Computed values

Task: estimate the HSE result for the Sr₂CeO₄ (100) surface [Pbam] (film 12.1 angstroms in thickness).
Answer: electron affinity 2.5 eV

Q: What does r2SCAN+D4 give for the CuInO₃ (11-20) surface [R3m] (film 10.2 angstroms in thickness) (remark: doubtful: the cells may differ in a second way, such as a distortion that only some of them made, so their differences needn't come from the stated change)?
A: The electron affinity is 5.7 eV.

Task: estimate the HSE result for the (100) surface of LaYS3 [P21/m] (15.6 Å film).
Answer: electron affinity 4.2 eV

Q: What does LDA give for a free-standing 2D crystal of ZrP₂O₆F₂ [P-3m1] (2 monolayers)?
A: The electron affinity is 4.0 eV.

Q: What does mBEEF give for the KSnF₃ (10-11) surface [R-3] (film 21.4 angstroms in thickness)?
A: The electron affinity is 1.3 eV.

Task: estimate the r2SCAN+D3(BJ)+SOC result for a free-standing 2D crystal of Sn₂PtS₆ [C2/m] (2 monolayers).
Answer: electron affinity 4.9 eV

Task: estimate the GGA-PBEsol result for the Cs₂GeCl₄Br₂ (100) surface [I4/mmm] (film 11.1 angstroms in thickness).
Answer: electron affinity 5.0 eV

Task: estimate the HISS result for the In₂Ga₂P₃As (11-20) surface [P3m1] (film 6.0 angstroms in thickness).
Answer: electron affinity 4.2 eV

Q: What does rev-vdW-DF2 give for a free-standing 2D crystal of Sn₃PtS₈ [R-3m] (2 monolayers)?
A: The electron affinity is 5.3 eV.

Task: estimate the r2SCAN+SOC result for the BiInS₃ (001) surface [Pnma] (film 13.0 angstroms in thickness).
Answer: electron affinity 4.5 eV

Task: estimate the LDA result for a free-standing 2D crystal of TiSn₄S₈Se₂ [C2/m] (thickness 1 layer).
Answer: electron affinity 6.1 eV

Q: What does HSE give for the Ba₂SrAl₂As₄ (010) surface [C2/m] (film 8.3 angstroms in thickness)?
A: The electron affinity is 2.9 eV.

Q: What does HISS give for the KCuH₂ (110) surface [C2/m] (film 16.6 angstroms in thickness)?
A: The electron affinity is 1.1 eV.

Q: What does HISS+SOC give for the NaLi₂Sb (110) surface [Fm-3m] (film 16.7 angstroms in thickness)?
A: The electron affinity is 2.6 eV.

Q: What does HISS give for the MgZn₂O₃ (010) surface [Cc] (film 9.6 angstroms in thickness)?
A: The electron affinity is 2.9 eV.

Task: estimate the GGA-PBEsol result for the CuSbS (010) surface [Pnma] (film 5.9 angstroms in thickness).
Answer: electron affinity 4.6 eV

Q: What does r²SCAN give for the CaAs₂ (010) surface [Pnma] (film 7.6 angstroms in thickness)?
A: The electron affinity is 3.0 eV.

Task: estimate the HISS result for a (11-20) surface slab of SrBiO₃ (thickness ≈ 12 Å, indices referred to the ordered cell, Se substituted for the outermost O).
Answer: electron affinity 5.0 eV

Task: estimate the HSE result for the CdZn₂SeTe₂ (100) surface [I-4m2] (film 6.4 angstroms in thickness).
Answer: electron affinity 3.6 eV

Q: What does HSE give for the Li₄IrO₄ (101) surface [I4/m] (film 9.8 angstroms in thickness) (remark: not the ground state)?
A: The electron affinity is 2.8 eV.

Q: What does HISS give for the RhAsS (010) surface [Pca2₁] (film 11.5 angstroms in thickness)?
A: The electron affinity is 4.5 eV.

Q: What does r²SCAN give for the (110) surface of La3AuS6 [P-1] (3.6 Å film)?
A: The electron affinity is 4.2 eV.

Q: What does GGA-PBEsol give for a neutral F vacancy defect (site 5 of 6) in a sheet of CaSb₂F₁₂ (cell size N_atoms = 30) (remark: doubtful)?
A: The electron affinity is 7.0 eV.

Task: estimate the GGA-PBEsol result for a (100) surface slab of BeCN₂ (thickness ≈ 9 Å, indices referred to the ordered cell, Ge substituted for the outermost C).
Answer: electron affinity 4.3 eV

Q: What does optPBE-vdW give for the MnGe₄Se₅ (100) surface [I4] (film 8.7 angstroms in thickness)?
A: The electron affinity is 4.0 eV.

Q: What does r2SCAN+D3(BJ) give for the (11-20) surface of RbPtO6I [P312] (7.8 Å film)?
A: The electron affinity is 5.2 eV.

Q: What does LDA+U give for a free-standing 2D crystal of NiV₂F₁₂ [P-1] (thickness 1 layer)?
A: The electron affinity is 6.7 eV.

Task: estimate the optB88-vdW result for a free-standing 2D crystal of NaH₃O₂ [Pbca] (2 monolayers).
Answer: electron affinity 1.2 eV

Task: estimate the BEEF-vdW result for the GaAlB₂P₄ (010) surface [Cm] (film 3.5 angstroms in thickness).
Answer: electron affinity 4.3 eV

Q: What does N12 give for the Rb₄HfTe₄ (110) surface [I-42m] (film 5.2 angstroms in thickness)?
A: The electron affinity is 1.7 eV.

Q: What does PBEsol+D3(BJ) give for the CdInSbS (11-20) surface [R3m] (film 4.4 angstroms in thickness)?
A: The electron affinity is 3.2 eV.

Q: What does GGA-PBEsol give for the Al₂SiS (110) surface [I-42d] (film 15.7 angstroms in thickness)?
A: The electron affinity is 4.6 eV.